First-principles data

[RPBE at r²SCAN's lattice] alpha-aluminum(III) oxide, Si-C pair (Si_{Al}–C_{Al}), charge 0, C3 symmetry: mean distance from C to 3 O neighbours (for the defect's C) = 1.507 Å, mean distance from Si to 3 O neighbours (for the defect's Si) = 1.763 Å